Computed values

Calculations on Bi2LaSb2(0 1 0) surface (Cmcm, No. 63) (film thickness 13.7 Å) with r²SCAN (remark: doubtful: it includes the strain energy of another functional's geometry) yield a surface energy σ of 0.29 J m-2.

Calculations on AgBO2(1 1 0) surface (I-42d, No. 122) (film thickness 4.9 Å) with TASK yield a computed lowest direct bandgap of 2.908 eV.

Calculations on Cu4Ag2Ni(1 0 0) surface (I4mm, No. 107) (film thickness 6.9 Å) with HSE06 (remark: doubtful: it includes the strain energy of another functional's geometry) yield a surface energy σ of 1.28 J m-2.

Calculations on hafnium at the zirconium position (site 1 of 2) in Ta4Zr3C7 (C2/m, No. 12) (1 out of 9) with vdW-DF3-opt2 (remark: doubtful: it includes the strain energy of another functional's geometry) yield a substitution energy E_sub of -0.14 eV.

With HSE06, we obtain for the neutral oxygen vacancy (site 2 of 2) in orthorhombic perovskite CrScO3 (40-atom simulation cell, with respect to the elemental phases) (remark: not the ground state; doubtful: it includes the strain energy of another functional's geometry) a formation energy E_f of 5.65 eV.

Calculations on Ag2ZnSiS4 (Fmm2, No. 42) with PET-MAD-S 1.6 (machine-learned potential) yield a volume of 20.8 Å^3/atom.

With MACE-MPA-0 (machine-learned potential), we obtain for a neutral tin self-interstitial in SnAgNb4C2 (P-6m2, No. 187) (32-atom simulation cell, with respect to the elemental phases) a formation energy E_f of 0.49 eV.

With r2SCAN+D3(BJ)-ATM, we obtain for Bi2HgRb2Cs2(11-20) surface (R-3m, No. 166) (film thickness 15.9 Å) an IP of 2.76 eV.